{"compound": "AlN (space group P63mc) with 1.39% S occupancy of the N sites (6.7×10²⁰ S atoms per cm³)", "system": "neutral-dopant supercell, cell held at the pristine r2SCAN lattice, mirror-only site symmetry, spin-orbit coupling omitted", "method": "r2SCAN", "remark": "not checked against measurements", "impurity scattering potential for electrons (rms matrix element times cell volume) at q = 0.42 Å⁻¹ and 0.50 eV from the conduction band edge [eV Å³]": 83}
{"compound": "vacant Si site near the interface between a SiO2 overlayer and Si0.75Ge0.25(001) constrained to the in-plane lattice of Si", "system": "d = 0.9 Å from interface 1 into Si0.75Ge0.25, O_2Si_2 coordination, Fermi level at the Si0.75Ge0.25 valence-band maximum, Si reference", "method": "HISS", "remark": "one site in one model; the defect moves or rebonds away from this site; includes a wider rearrangement of the stack; not converged with the cell's size; not checked against measurements", "E^f (q = 0) [eV]": 2.00}
{"compound": "MoO(CH3O)3Cl + CH3OH → MoO(CH3O)4 + HCl (gas-phase protonolysis)", "method": "ωB97X-D3(BJ)", "length of the newly formed Mo–O bond in the first product [Å]": 1.90, "Mo–O Mayer bond order in the first product (new bond)": 0.88, "charge on Mo in the first product from Hirshfeld population analysis [e]": 1.00, "r_H–Cl (new bond in product 2) [Å]": 1.28, "Mayer bond order (MBO) of the newly formed H–Cl bond in the second product": 0.99}
{"compound": "m-HfO2", "system": "Sc(Hf)–W(Hf) pair, charge -1, spin 1, about C1 symmetry, nucleus: Hf with 7 O at 2.04 to 2.25 Å, 3.42 Å from the atom with the most spin", "method": "r²SCAN on HSE06 geometries", "Voronoi spin population of the atom [electrons]": 0.008}
{"compound": "w-GaN:Lu with Lu at 33.3% of cation sites", "system": "(0001) layer biaxially strained by +2%, one quasi-random Ga32Lu16N48 structure, one polar domain", "method": "LDA", "remark": "the same calculation in r2SCAN+rVV10 missed its lab check", "clamped-film piezoelectric coefficient d33,f along the film normal [pm/V]": 12.29}
{"compound": "4H-SiC", "system": "B(C)–S(C) pair, 4H polytype, charge 0, spin 1/2, on the hexagonal site of C and the quasi-cubic site of C, about C1 symmetry, nucleus: B with 4 Si at 1.87 to 1.92 Å, part of the defect, 4.82 Å from the atom with the most spin", "method": "r²SCAN on HSE06 geometries", "remark": "probably depends on the cell's size; in a test radical the isotropic part was over 25% off the all-electron value", "isotropic component of the boron-11 hyperfine interaction [MHz]": 0.10, "¹¹B anisotropic hyperfine constant b (A∥ = a + 2b) [MHz]": 0.09}
{"compound": "hydroxylated m-ZrO2(-111) (4.5 bridging OH nm⁻²)", "system": "reaction O-H* + TaCl5 → O-TaCl4* + HCl (first ligand exchange), 1.33 nm² simulation cell", "method": "r²SCAN+rVV10", "remark": "not checked against measurements", "energy of the separated products relative to the separated reactants [eV]": -2.45, "E(separated products, best site found) − E(separated reactants) [eV]": -2.63}
{"compound": "gas-phase WCl4⁺ production via e⁻ + WCl4(NH2) → WCl4⁺ + NH2 + 2e⁻", "method": "CCSD(T)//ωB97X-D3(BJ)", "remark": "not checked against measurements", "thermochemical threshold at 0 K [eV]": 11.28}
{"compound": "the reaction CHCCCH* → 2 CHC* on Rh(100)", "method": "rev-vdW-DF2", "length of the breaking C-C bond at the TS [Å]": 1.86, "ν‡ (magnitude of the imaginary frequency, fixed slab) [cm⁻¹]": 531, "q_Bader(ads) at the TS [e]": -0.65, "ZPVE correction to the forward barrier height [eV]": -0.07}
{"compound": "amorphous SiO2 with 4.1 OH per nm²", "system": "C atom (in a molecule with no bond to the surface; bonded to 3 C and Ru; one of 3 alike) of intact adsorbed (2,4-dimethylpentadienyl)(ethylcyclopentadienyl)ruthenium, coverage 0.69 per nm²", "method": "HSE06 ΔSCF on r²SCAN+rVV10 geometries", "remark": "not checked against measurements; one small patch, and a learned potential made the glass; the surface is metastable, as it has a lower form", "core-level C 1s binding-energy shift (relative to C bonded to 3 C and Ru in gaseous Ru(EtCp)(dmpd), a mean over 3 such atoms) [eV]": 0.23}
{"compound": "Al2SbAs", "space_group": "P-4m2, No. 115", "system": "Te(Sb) defect, ordered phase of the alloy", "method": "HSE06", "remark": "this method missed its lab check", "highest thermodynamically stable charge state [e]": 1, "lowest stable charge state [e]": 0.00}
{"compound": "dissociation of adsorbed Al(CH3)3 into adsorbed Al(CH3)2 and CH3 on the Al/Ir-terminated IrAl(110) surface bearing 7.8 Cl atoms per nm²", "system": "periodic surface cell of 1.02 square nanometres", "method": "harmonic transition-state theory on RPBE//rev-vdW-DF2", "remark": "the layer rearranges into a higher form than its reference, and a lower one may exist; only an estimate, as no saddle converged", "log10 of the reverse rate constant in s⁻¹ at 300 °C, per site at unit coverages": 10.1}
{"compound": "monoclinic Ga2O3", "system": "C(O)–Ge(Ga) pair, charge 0, spin 1/2, on the Ga site with 4 O at a mean 1.84 Å and the O site with 3 Ga at a mean 1.87 Å, about C1 symmetry, nucleus: Ga with 1 C at 1.93 Å and 5 O at 1.97 to 2.20 Å, 1.93 Å from the atom with the most spin", "method": "DD-PBE0 on HSE06 geometries", "remark": "the isotropic part lacks core polarization", "isotropic hf interaction constant a of ⁶⁹Ga [MHz]": -193, "axial hyperfine coupling constant b of ⁶⁹Ga (with A∥ = a + 2b) [MHz]": 4.71}
{"compound": "C-substituted m-phase ZrO2 (P21/c) with an anion-site C fraction of 3.12% and a compensating O-vacancy fraction of 3.12%", "system": "unstrained Zr32C2O60 supercell", "method": "r²SCAN+rVV10", "remark": "not checked against measurements", "short lattice constant of the pseudocubic cell [Å]": 5.160, "middle pseudocubic lattice parameter [Å]": 5.215, "longest pseudocubic axis [Å]": 5.339}
{"compound": "the aqueous cleavage of the Ge-O bond of Ge(OH)3-OGe(OH)3 (a cluster model of GeO2) by water", "system": "no further explicit waters, etchant at 1 mol/L, direct path with no adduct", "method": "ωB97M-V/SMD//B3LYP-D4", "remark": "this method missed its lab check", "ΔG_RC relative to isolated reactants (T = 25 °C) [kJ mol⁻¹]": 6.8, "ΔG_TS (relative to separated reactants, Ge-O formation, Ge-O cleavage, H transfer, T = 25 °C) [kJ mol⁻¹]": 104.6, "G(product complex) − G(separated reactants) at 25 °C [kJ mol⁻¹]": 14.9}
{"compound": "amorphous mixed oxide of indium, gallium and zinc in the atomic proportions 2:1:3", "system": "Ga atom (with a share of the trapped electrons; neighbours O at 1.86, 1.88 and 1.94 Å; nearest metal Zn at 2.53 Å; 1.56 Å from the defect) at an O vacancy (charge 0; the missing O was bonded to 1 Ga and 3 Zn; nearest metals Ga at 1.6 Å, Zn at 1.7 Å, Zn at 1.9 Å, Zn at 2.4 Å and Zn at 3.4 Å)", "method": "HSE06 on r²SCAN geometries", "remark": "such values missed their lab check; a learned potential made the glass", "⁷¹Ga quadrupole coupling constant (C_Q) [MHz]": 15.6, "quadrupole asymmetry parameter η": 0.08}
{"compound": "bixbyite Y2O3", "system": "Al(Y)–V(O) pair, lowest-energy configuration for each charge state", "method": "r2SCAN", "remark": "its two charges lie on unlike sites or axes; not checked against measurements", "donor level (+1/0) above E_v [eV]": 3.78, "pressure coefficient of the (+1/0) transition level relative to the valence band maximum [meV/GPa]": 38, "pressure derivative of the (+1/0) level depth below the conduction-band minimum [meV/GPa]": -11}
{"compound": "bare (111)-oriented aluminum surface", "system": "ordered monolayer of the alcohol C4H10O (R-OH → RO* + ½ H2, R = butyl), coverage 3.63 molecules nm⁻², 1 per surface cell", "method": "BEEF-vdW on rev-vdW-DF2 geometries", "remark": "not checked against measurements", "work function of the bare surface [eV]": 4.29}
{"compound": "one Se atom on free-standing graphene with a divacancy rebuilt as three pentagons and three heptagons", "system": "permeation TS", "method": "r²SCAN+rVV10", "remark": "bonds of the sheet break open; within the noise", "3rd highest normal-mode wavenumber of the guest with the substrate frozen, imaginary modes negative [cm⁻¹]": -78}
{"compound": "amorphous mixed oxide of indium, gallium and zinc in the atomic proportions 10:1:1", "system": "O atom (neighbours Zn at 1.92 Å (which has 4 O), Ga at 1.94 Å (4 O), In at 2.24 Å (4 O), In at 2.28 Å (5 O); 3.47 Å from the defect) at an O vacancy holding one H (charge 0; as H on metal; the missing O was bonded to 2 In and 1 Ga; nearest metals In at 2.1 Å, Ga at 2.2 Å, In at 2.4 Å, Zn at 3.8 Å and In at 3.9 Å)", "method": "HSE06 on r²SCAN geometries", "remark": "a learned potential made the glass; it may ionize in a larger cell; this form is never the stable one in HSE06", "atomic s spin population ρ_s in the PAW sphere [electrons]": 0.008, "spin-up minus spin-down p occupancy of the atom's PAW sphere [electrons]": 0.064}
{"compound": "reaction Ru(EtCp)(dmpd)* → Ru(dmpd)* + (EtCp)* on Ru(0001) precovered with 1.3 dmpd per nm²", "system": "1.59 nm² cell, dmpd: 2,4-dimethylpentadienyl", "method": "r²SCAN+rVV10//rev-vdW-DF2", "remark": "the same calculation in rev-vdW-DF2 missed its lab check on clean surfaces' barriers; the path may rise further; a lower path may have been missed; only an estimate, as no saddle converged", "E_a from the adsorbed reactant [eV]": 2.22, "transition-state energy relative to the gas-phase reactant [eV]": 0.74}
{"compound": "amorphous GaZnO_x (Ga/Zn = 2/1)", "system": "Ga atom (with a share of the trapped electrons; neighbours O at 1.89, 1.94 and 1.99 Å; nearest metal Ga at 2.44 Å; 3.18 Å from the defect) at interstitial H (charge -1; as a hydroxyl; nearest metals Ga at 2.4 Å, Zn at 2.5 Å, Zn at 2.7 Å, Ga at 3.2 Å and Ga at 3.2 Å)", "method": "HSE06 ΔSCF on r²SCAN geometries", "remark": "not checked against measurements; a learned potential made the glass; metals trap two of the electrons; without the cell's charged background, about 0.2 eV higher per unit of positive charge", "Ga 2p core-level shift (CLS) from the mean Ga binding energy in the pristine film [eV]": -0.31}
{"compound": "amorphous mixed oxide of indium, gallium and zinc in the atomic proportions 1:4:1", "system": "O atom (bonded to 2 Ga and 1 Zn; 3.06 Å from the defect) at an O vacancy (charge +2; the missing O was bonded to 1 In, 2 Ga and 1 Zn; nearest metals In at 2.4 Å, Ga at 2.5 Å, Zn at 2.7 Å, Ga at 2.8 Å and Zn at 3.2 Å)", "method": "LAK on r²SCAN geometries", "remark": "such values missed their lab check; a learned potential made the glass; includes a lasting rearrangement of the glass", "¹⁷O NMR quadrupolar coupling parameter C_Q [MHz]": 5.10}
{"compound": "sulfur at the coincidence-lattice interface of ruthenium (0001) with the nitrogen-terminated (111) face of TiN", "system": "1 solute per 1.01 nm², 16:13 surface unit cell match, twist angle 13.9°, TiN strain 0.3% and 0.3%", "method": "PBEsol", "remark": "the same calculation in r2SCAN missed its lab check; an idealized interface, with no sites tried inside the TiN", "solute-induced change in the work of separation per solute atom in the Rice-Wang model, solute on the Ru side after fracture (negative = embrittling) [eV]": -2.84}
{"compound": "gas-phase dissociation Ti(MeCp)H3 → Ti(MeCp)H2 + H", "method": "PBE0-D3(BJ)//ωB97X-D3(BJ)", "remark": "not checked against measurements", "bond dissociation energy at 0 K [eV]": 2.28}
{"compound": "the gas-phase ion-pair formation e⁻ + InCpMe2 → InMe2⁺ + Cp⁻ + e⁻", "method": "CCSD(T)//ωB97X-D3(BJ)", "remark": "not checked against measurements", "thermochemical threshold at 0 K [eV]": 6.70}
{"compound": "Si-O bond-breaking step in wet etching of SiO2 (modeled by the Si(OSiH3)F2-OSiH3 cluster) by liquid water", "system": "pure water, 6 explicit water molecules added, via the associative pathway", "method": "LC-ωPBE-D3(BJ)/SMD//B3LYP-D4", "remark": "this method missed its lab check; the change with temperature is unreliable", "log10(k_Eyring/s⁻¹) per bond at 80 °C in pure water": 4.5, "log10(k_Eyring/s⁻¹) per bond at 160 °C in pure water": 4.3}
{"compound": "bare (111)-oriented copper surface", "system": "surface Cu atom (bonded to 9 Cu, and to Ge of the adsorbate; level with the adsorbate-free surface's top heavy atom) beside intact adsorbed GeCl2, adsorbed at an areal density of 1.14/nm²", "method": "r²SCAN+rVV10", "remark": "at best metastable, as a reacted form is lower", "smallest bond length d(Cu–Cu) [Å]": 2.49, "maximum Cu–Cu bond length [Å]": 2.56, "distance from surface Cu to the bonded Ge atom of the adsorbate [Å]": 2.39}
{"compound": "aqueous [TiCl(OH)4]²⁻", "system": "trigonal bipyramidal, doublet", "method": "B3LYP-D4/C-PCM with no outer waters", "length of the O–H bond to the most positive H atom [Å]": 0.969, "zero-point vibrational energy (ZPVE) [kJ mol⁻¹]": 131.3, "ligancy of Ti": 5}
{"compound": "zinc-blende GeSi", "space_group": "F-43m, No. 216", "system": "Rh(Ge) defect, ordered cell, charge-neutral, 1 unpaired e⁻, n_d = 1e20 cm⁻³, at 300 K, within the RTA", "method": "r²SCAN + T-matrix and Boltzmann transport", "remark": "this method missed its lab check; leaves out scattering by the defect's spin or reorientation; rough, as its electronic state depends on the k-points; the real, disordered material conducts heat much less well", "frequency below which phonons carry 50% of the heat [THz]": 2.8, "phonon mean free path at 50% cumulative thermal conductivity [nm]": 83}
{"compound": "amorphous In-Ga-Zn oxide (In:Ga:Zn = 2:1:1)", "system": "O atom (neighbours In at 2.10 Å (which has 5 O), In at 2.12 Å (5 O), In at 2.25 Å (6 O), In at 2.41 Å (6 O)), defect-free, quenched sample 5, 1 eV broadening, energy scale calibrated to ZnO's measured peak", "method": "LAK with a full core hole on r²SCAN geometries", "remark": "such values missed their lab check; a learned potential made the glass", "oxygen K-edge XAS onset (0.25 Mb cross-section threshold) [eV]": 531.74, "O K-edge absorption centroid position in the 528–548 eV window [eV]": 537.91, "energy position of peak 1 of 2 in the O K-edge X-ray absorption near-edge structure [eV]": 533.7, "O K-edge XAS peak position (peak 2 of 2) [eV]": 538.6}
{"compound": "amorphous GaZnO_x (Ga/Zn = 5/1)", "system": "Ga atom (bonded to 4 O; 3.83 Å from the defect) at interstitial H (charge -1; as a hydroxyl; nearest metals Ga at 2.5 Å, Zn at 2.5 Å, Ga at 2.6 Å, Ga at 2.7 Å and Ga at 2.9 Å)", "method": "HSE06 on r²SCAN geometries", "remark": "such values missed their lab check; a learned potential made the glass; metals trap two of the electrons", "⁷¹Ga quadrupole coupling constant (C_Q) [MHz]": 16.6}